Calculated properties

PbTiGeO5 (P1) was studied in DFT-r2SCAN, where its magnetic moment equals 0.00 μB per atom.

LiMg₂InS₄ (P2/m, No. 10) was studied in DFT-r2SCAN, where its magnetic moment equals 0.00 μB per atom.

Within r2SCAN+rVV10, Tl₃InCl₄ (R3̄m, No. 166) is found to have a magnetic moment of 0.00 μB per atom.

Within DFT-r2SCAN, GaSn₇ (P4̄3m, No. 215) is found to have a magnetic moment of 0.00 μB per atom.

BeGaF₅ (C2/c, No. 15) was studied in r2SCAN+rVV10, where its magnetic moment equals 0.00 μB per atom.

IrTe₆Br₃ (R3̄c, No. 167) was studied in r2SCAN+D4, where its magnetic moment equals 0.00 μB per atom.

ScNiAl₄ (Cmcm, No. 63) was studied in DFT-r2SCAN, where its magnetic moment equals 0.00 μB per atom.

half-Heusler MgCuBi was studied in r2SCAN+rVV10, where its magnetic moment equals 0.00 μB per atom.